DFT results

hybrid DFT (HSE06) run on Er1 I6 In2 K1 [R3, No. 146] (remark: 4f levels left out) finished: theoretical least direct gap = 3.48 eV, theoretical band gap with spin-orbit coupling = 3.30 eV, theoretical least direct gap with spin-orbit coupling = 3.39 eV